{"compound": "monoclinic copper germanium sulfide", "space_group": "Cc", "system": "ε_biax = -2% in the (100) plane", "method": "r2SCAN", "reciprocal of the direction-averaged inverse hole effective mass [mₑ]": 0.354, "mean in-plane stress σ_∥ (positive = tensile) [GPa]": -3.482}